DFT results

According to r²SCAN, a Zn atom (bonded to 4 O; 3.72 Å from the defect) at an O vacancy (charge +2; the missing O was bonded to 2 Ga and 1 Zn; nearest metals Ga at 1.8 Å, Ga at 2.0 Å, Zn at 2.3 Å, Zn at 3.0 Å and Zn at 3.7 Å) in low-density a-InGaZnO<sub>4</sub> (ρ = 5.24 g/cm³) (remark: not checked against measurements; a learned potential made the glass; includes a lasting rearrangement of the glass; without the cell's charged background, about 0.2 eV higher per unit of positive charge; with the core hole its sign may differ) has a Zn 1s XPS binding energy shift (initial-state approximation) referenced to the mean of all Zn sites in the defect-free film of 0.30 eV and a change in the atom's initial-state Zn 1s binding energy on introducing the defect of 0.35 eV. According to r²SCAN, a Zn atom (neighbours O at 1.86, 1.86 and 1.92 Å; H at 1.68 Å; nearest metal Zn at 3.08 Å; 1.68 Å from the defect) at interstitial H (charge 0; as H on metal; nearest metals Zn at 1.7 Å, Zn at 2.8 Å, Ga at 3.2 Å, Ga at 3.3 Å and Ga at 3.4 Å) in amorphous oxide of Ga and Zn in the atomic ratio 2:1 (remark: a learned potential made the glass; this form is never the stable one in HSE06) has a s-orbital spin population in the atom's PAW sphere of -0.017 electrons, a p contribution to the atom's net spin in its projector augmented-wave (PAW) sphere of 0.032 electrons and an on-site d spin population (PAW sphere) of 0.093 electrons. At the optB88-vdW//r2SCAN+rVV10 level, the reaction O-H* + Ru(EtCp)2 → O-Ru(EtCp)* + EtCpH (Ru(EtCp)2 = bis(ethylcyclopentadienyl)ruthenium) at a full inhibitor layer of CF3COOH (bound by CF3COOH + OH* → C2O2F3* + H2O; 3.4 per nm²) on non-crystalline SiO<sub>2</sub> with 4.1 surface OH groups per square nanometer (1.45 nm² periodic slab model) (remark: not checked against measurements; one patch of a glass that a learned potential made; the separated products may be too high; the slab has a lower form) shows a reaction energy including product desorption, relative to the separated reactants of 1.99 eV. At the HSE06 (partly with r2SCAN force constants) + T-matrix and Boltzmann transport level, Br on Si's site in diamond cubic Si in Fd-3m (charge +1, no free-carrier scattering, 1e20 defects/cm³) (remark: the same calculation in r2SCAN missed its lab check on dopants that give free carriers; rough, as its electronic state depends on the k-points) shows a defect contribution to the mean phonon scattering rate at 1 THz of 0.64 ns⁻¹, a defect contribution to the mean phonon scattering rate at 1.5 THz of 5.3 ns⁻¹, a defect contribution to the mean phonon scattering rate at 2 THz of 310 ns⁻¹, a defect contribution to the mean phonon scattering rate at 3 THz of 90 ns⁻¹, a defect contribution to the mean phonon scattering rate at 4 THz of 170 ns⁻¹ and a defect contribution to the mean phonon scattering rate at 6 THz of 120 ns⁻¹. According to HSE06, tetragonal (P42/nmc) HfO2 with Y on 12.5% of the cation sites and Nb on 12.5% of the cation sites (stress-free, one quasi-random Hf24Y4Nb4O64 cell) (remark: not checked against measurements; the tetragonal cell is distorted, and is tetragonal only on average) has a computed energy band gap (counting any defect levels) of 4.9 eV. According to HSE06, a substitutional Cr impurity at the Hf site (CrHf) in monoclinic hafnium oxide (charge -1, spin 3/2, about C1 symmetry, nucleus: Hf with 7 O at 2.04 to 2.24 Å, 3.09 Å from the atom with the most spin) (remark: hardly checked against measurements for such a metal; the isotropic part lacks core polarization) has a principal component of A(¹⁷⁷Hf) with the smallest absolute value of 5.91 MHz, a ¹⁷⁷Hf HFC principal value A<sub>ii</sub> (second largest in magnitude) of 6.24 MHz and a ¹⁷⁷Hf A-tensor eigenvalue of largest magnitude of 6.84 MHz. According to RPBE-D3(0) on r2SCAN+rVV10 geometries, Ar/h-BN (one atom on a free-standing monolayer with a single N vacancy) (the relaxed defect's two sides differ, and one is called the upper, in its physisorption well on the upper side) has a net spin magnetic moment μ<sub>s</sub> of 1 μ_B. According to r²SCAN, an O atom (bonded to 1 In and 3 Zn; 2.53 Å from the defect) at interstitial H (charge -1; as H on metal; nearest metals Zn at 1.7 Å, Zn at 1.7 Å, Zn at 1.8 Å, Zn at 2.8 Å and In at 3.2 Å) in amorphous oxide of In and Zn in the atomic ratio 1:2 (remark: such values missed their lab check; a learned potential made the glass; it may ionize in a larger cell; usually not the lowest form at this charge) has a C_Q(¹⁷O) of 2.52 MHz and a η (EFG) of 0.61. According to optB88-vdW on rev-vdW-DF2 geometries, an ordered monolayer of the thiol C8H18S (R-SH → RS* + ½ H2, R = octyl) on bare Cu(111) surface (areal density 3.64 nm⁻², 1-molecule supercell) (remark: not checked against measurements; noisy by about 0.05 eV) has a WF of the uncoated surface of 5.08 eV. At the HSE06 level, Fe on Ga's site next to interstitial H in wurtzite GaN in P63mc (charge +1, spin 5/2, about C3v symmetry, nucleus: Fe with 4 N at 1.91 to 2.21 Å, 1 H at 2.04 Å and 3 Ga at 2.65 Å, part of the defect and with the most spin) (remark: transition-metal guests' couplings missed their lab check; the orbital term is left out, and may be large) shows an isotropic ⁵⁷Fe hyperfine coupling constant A<sub>iso</sub> of -7.29 MHz and an axial component T of the ⁵⁷Fe hyperfine tensor (A∥ = a<sub>iso</sub> + 2T) of -0.32 MHz. At the ωB97M-V//ωB97X-D3(BJ) level, the CH<sub>2</sub>FCF + H⁻ channel of DEA to gaseous CH<sub>2</sub>FCHF (parent molecule: 1,2-difluoroethyl radical) (remark: not checked against measurements) shows a reaction threshold energy from thermochemistry at 0 K of 2.99 eV. According to PBEsol, a 5-atom Mg cluster on bare cubic TaN(100), distorted (lowest flat-lying form) (remark: a soft, vacancy-free slab, unlike the real crystal) has a shortest Mg-Mg distance in the cluster of 3.03 Å, a d<sub>min</sub> to surface N of 2.15 Å, a Σm_Hirshfeld over the cluster atoms (spin only) of 0.0 μ_B and a metal–support adhesion energy of the whole cluster, with the free cluster held in its adsorbed shape (positive if bound) of 7.37 eV. According to r2SCAN-D4/SMD//B3LYP-D4, the aqueous cleavage of the Si-O bond of Si(OSiH3)2Cl-OSiH3 (a cluster model of SiO2) by H3PO4 (3 further explicit waters, etchant at 1 mol/L, associative path) (remark: this method missed its lab check; the change with temperature is unreliable) has a log10 of the pseudo-first-order Eyring rate constant per bond in s⁻¹ at 80 °C and 1 mol/L etchant of 0.7 and a log10 of the pseudo-first-order Eyring rate constant per bond in s⁻¹ at 160 °C and 1 mol/L etchant of 0.6. According to ωB97M-V//ωB97X-D3(BJ), the gas-phase ion-pair formation e⁻ + GaBr3(py) → GaBr3⁻ + pyridine⁺ + e⁻ (py: pyridine) (remark: not checked against measurements) has a reaction threshold energy from thermochemistry at 0 K of 8.49 eV. According to r²SCAN, an O atom (bonded to 2 In and 2 Ga; 2.52 Å from the defect) at interstitial H (charge -1; as H on metal; nearest metals Ga at 1.8 Å, In at 1.9 Å, Ga at 2.8 Å, In at 3.1 Å and In at 3.3 Å) in amorphous In-Ga-Zn oxide (In:Ga:Zn = 2:2:1) (remark: such values missed their lab check; a learned potential made the glass; usually not the lowest form at this charge; the sign means little, as η is near 1) has a C_Q(¹⁷O) of 1.37 MHz and a η (EFG) of 0.96. According to r²SCAN, Sc on Nb's site in Nb in Im-3m has a point-defect relaxation volume from a 216-site supercell calculation of 4.0 Å^3, a separation between the defect atom and its nearest Nb neighbour of 2.94 Å and a Bader charge of the Sc defect atom of 1.30 e. According to TASK on r2SCAN geometries, SnO<sub>2</sub> (P42/mnm) doped on the Sn site at an atomic ratio Bi/(Bi + Sn) = 2.08% (5.7×10²⁰ cm⁻³) (regularly spaced neutral dopants, constrained to the pristine r2SCAN cell, no SO coupling) (remark: not checked against measurements) has a computed centre of gravity of the minority-spin impurity band in the band gap above the top of the valence band of 2.16 eV, a computed onset of the impurity band in the gap (minority spin, VBM set to zero) of 1.97 eV, a computed energy from the top of the valence band to the top of the minority-spin impurity band within the bandgap of 2.20 eV, an in-gap impurity band (IB) occupancy for minority spin of 0.0 %, a Bi contribution to the minority-spin impurity band in the band gap of 31 % and a weight on the first coordination shell of Bi of the minority-spin impurity band (IB) within the bandgap of 46 %. According to r²SCAN, Si substituting for Al at the coincidence interface of RuAl(110) with Ti-terminated TiN(111) (substituting for Al 1.3 Å from the interface plane, one solute atom per 1.64 nm², matched at 13:21 surface cells, rotated by 11.3°, TiN strained by 1.7% and -1.2%) (remark: not checked against measurements; an idealized interface, with no sites tried inside the TiN) has a bulk-to-segregation-site energy difference for the solute, substitutional in bulk RuAl as reference (negative = exothermic segregation) of 0.07 eV. According to r2SCAN ΔSCF on r2SCAN+rVV10 geometries, a surface Co atom (bonded to 9 Co, and to Mo of the adsorbate; 0.1 Å below the adsorbate-free surface's top heavy atom) beside the adsorbed product of the step MoO2Cl2 → MoOCl2* + O* on bare Co(0001) (coverage 1.19 per nm²) (remark: its lab check passed, but had no case like this; the product may have lower forms; about the mean of a spin-split line) has a ΔE<sub>B</sub>(Co 2p3/2) relative to the substrate line of 0.29 eV, an initial-state Co 2p3/2 chemical shift referenced to the substrate signal of 0.13 eV and a relaxation contribution to the Co 2p3/2 chemical shift with respect to the substrate peak of 0.16 eV. At the r2SCAN+rVV10 level, a Si dangling bond (backed by two N and one O) near the interface of Si2N2O on Si(001) (3.4 Å into the amorphous Si2N2O from interface 2, total charge 0, reaction: Si• + NH3 → Si-NH2 + H) (remark: one path at one site in one model; the bonds that change differ from those named; the released atom ends up bonded, not free; not checked against measurements) shows a ΔE<sub>TS</sub> vs. DB⁰ + NH<sub>3</sub>(g) of 1.28 eV and a FS energy referenced to the separated reactants, neutral dangling bond and gas-phase NH<sub>3</sub> of 0.02 eV. At the r2SCAN+rVV10 level, bis(N,N'-diisopropylacetamidinato)iron adsorbed on hydroxylated α-Al2O3(0001), with 15.3 bridging OH per nm² (molecular adsorption, coverage 0.73 nm⁻²) shows a sum of the net atomic Bader charges over the adsorbate of 0.02 e, a ΔE<sub>vac</sub> on adsorption of -0.19 eV and a magnitude of the net Hirshfeld spin moment on the adsorbate of 3.96 μ_B. At the r²SCAN level, an O atom (bonded to 4 Zn; 3.61 Å from the defect) at interstitial H (charge -1; as a hydroxyl; nearest metals Zn at 2.2 Å, Zn at 2.3 Å, Zn at 2.4 Å, Zn at 2.6 Å and In at 2.8 Å) in amorphous In-Zn oxide (In:Zn = 1:3) (remark: such values missed their lab check; a learned potential made the glass; it may ionize in a larger cell; metals trap two of the electrons, and in HSE06 such forms are almost never as stable as charge +1) shows a C_Q(¹⁷O) of 2.03 MHz and a η (EFG) of 0.76. At the PBEsol level, (Y, Ta)-codoped t-ZrO<sub>2</sub> (P42/nmc) with dopants on 6.25% and 6.25% of cation sites, respectively (Zr<sub>28</sub>Y<sub>2</sub>Ta<sub>2</sub>O<sub>64</sub> SQS supercell, one configuration, matched to the polar phase's (001) plane at 0% biaxial strain, own lowest-energy orientation) (remark: not checked against measurements) shows a computed energy band gap (counting any defect levels) of 3.9 eV. At the ωB97M-V/SMD//B3LYP-D4 level, the H<sub>3</sub>PO<sub>4</sub>-assisted Si-N hydrolysis step in aqueous etching of SiCN (modeled by the Si(CH<sub>3</sub>)(NH<sub>2</sub>)<sub>2</sub>-NHSiH<sub>3</sub> cluster) (explicit solvation by 3 further H2O, 1 mol dm⁻³ etchant, by an associative mechanism) (remark: this method missed its lab check) shows an electronic energy of the reactant complex relative to the isolated reactants of -83.2 kJ mol⁻¹, an electronic energy of the first transition state (Si-O bond formation) relative to the separated reactants of -55.8 kJ mol⁻¹, an electronic energy of INT1 (adduct) relative to the isolated reactants of -90.6 kJ mol⁻¹, a second-step (2 H transfers) transition-state electronic energy relative to the reactants at infinite separation of -68.7 kJ mol⁻¹, an INT2 (adduct) electronic energy relative to infinitely separated reactants of -134.1 kJ mol⁻¹ and a TS3 electronic energy (H transfer, vs. free reactants) of -94.7 kJ mol⁻¹. At the transition-state theory on r2SCAN+rVV10 with PBEsol's prefactor level, a Mo adatom on Pd(111) (remark: this method missed its lab check on barriers; functionals disagree on its spin; the slab's magnetism may be an artefact; only a scale, as the barrier is under 3 kT) shows an adatom hop rate per path along the easy diffusion direction at 100 °C of 3.8e+11 s⁻¹, an adatom hop rate per path along the easy diffusion direction at 250 °C of 7.5e+11 s⁻¹ and an adatom hop rate per path along the easy diffusion direction at 400 °C of 1.1e+12 s⁻¹. According to HSE06 (relaxed in HSE06), interstitial O in amorphous In-Ga oxide (In:Ga = 1:2) (Fermi level at the conduction band minimum, against ½O2) (remark: a learned potential made the glass; not checked against measurements, and a related check on crystals missed) has a std. dev. of formation energy over sites, q = 0 of 0.28 eV, a std. dev. of formation energy over sites, q = -1 of 0.31 eV and a std. dev. of formation energy over sites, q = -2 of 0.33 eV. At the transition-state theory on rev-vdW-DF2//r2SCAN+rVV10 (no better than guessing on published processes) level, the initial uptake of RuO4 after the inhibitor methanesulfonic acid (100 Pa; a full layer wherever it stays) on bare Cu(111) versus methylated amorphous SiO<sub>2</sub> (a model of SiOCH), with 2.8 Si-CH<sub>3</sub> and 1.4 OH per nm² (precursor partial pressure 10 Pa) (remark: this method missed its lab check on sticking probabilities; first steps on ideal surfaces, not a film's selectivity; one patch of a glass that a learned potential made; the limits are for a further step that takes 1 s or no time; the slab may have a lower form; this approach missed its lab check on selectivity; uptake on Cu(111) is rough; uptake on SiOCH may be too low) shows a lower limit of log10 of the uptake-rate ratio Cu(111)/SiOCH at 250 °C of -0.6 and an upper bound of log_10(r_Cu(111)/r_SiOCH), r = uptake rate, at 250 °C of 1.4. According to harmonic transition-state theory on rev-vdW-DF2, the reaction SiH(CH3)2* → Si(CH3)2* + H* on Ru(0001) (remark: this method missed its lab check on barriers) has a log10 of the backward rate constant in site⁻¹ s⁻¹ at 300 °C and unit coverages of 12.3. According to r²SCAN, an In atom (bonded to 5 O; 2.81 Å from the defect) at interstitial H (charge -1; as a hydroxyl; nearest metals Zn at 2.3 Å, Ga at 2.4 Å, Zn at 2.7 Å, In at 2.8 Å and Ga at 2.8 Å) in amorphous In-Ga-Zn oxide (In:Ga:Zn = 3:1:2) (remark: not checked against measurements; a learned potential made the glass; it may ionize in a larger cell; metals trap two of the electrons, and in HSE06 such forms are almost never as stable as charge +1; includes a lasting rearrangement of the glass; without the cell's charged background, about 0.2 eV higher per unit of positive charge; with the core hole its sign may differ) has an In 1s XPS binding energy shift (initial-state approximation) referenced to the mean of all In sites in the defect-free film of 0.20 eV and a change in the atom's initial-state In 1s binding energy on introducing the defect of 0.10 eV. According to r2SCAN-D4//ωB97X-D3(BJ), gaseous SiF(NH2) (name: amidofluorosilicon) (remark: not checked against measurements; the ion is at best metastable) has an adiabatic electron affinity of -0.14 eV and an anion VDE of 0.69 eV. At the TASK on r2SCAN+rVV10 geometries level, an MFM capacitor at V = 0 (film: Pca21 Hf<sub>0.5</sub>Zr<sub>0.5</sub>O<sub>2</sub> (001), both electrodes: Rh (111)) (monodomain ordered-alloy ferroelectric 8 cation layers thick, fcc Rh constrained to its in-plane lattice, abrupt interfaces, polarization with respect to Fm-3m fluorite) (remark: the same calculation in r2SCAN+rVV10 missed its lab check; the electrode is strained by up to 5.4%; includes any change in the interface's bonding) shows an n-type SBH difference between polarization states (away from minus toward the electrode) of -0.31 eV. At the PBEsol level, anatase TiO<sub>2</sub>:Al (2 Al replacing Ti, 1 O vacancy, 8-formula-unit cell) (lowest arrangement found, (001) film at -2% biaxial strain, space group P-1, the ideal anatase cell's axes a ≤ b) (remark: not checked against measurements; the anatase cell is partly reconstructed; functionals give different forms of the anatase cell; an anion lies between two sites, so this means little; its symmetry isn't settled; includes local shifts around the defects) shows an ionic polarization P<sub>ion</sub> (nominal charges) of 0.0 μC cm⁻².